{"formula": "α-cristobalite SiO2(101) with 4.9 single silanols per nm²", "case": "reaction O-WCl4* + H2S → O-WCl3(SH)* + HCl (co-reactant's ligand exchange; following O-H* + WCl5 → O-WCl4* + HCl; the grafted W is bonded to one O and one OH of the surface), 1.63 nm² cell", "xc": "HSE06-D3(BJ)//r2SCAN+rVV10 with a ωB97M-V cluster correction", "remark": "not checked against measurements", "adsorption energy of the reactant before it reacts (negative values mean binding) [eV]": -0.81, "overall reaction energy, from separated reactants to separated products [eV]": 0.05, "reaction energy excluding product desorption (separated reactants to adsorbed products) [eV]": -0.05, "product desorption energy [eV]": 0.10}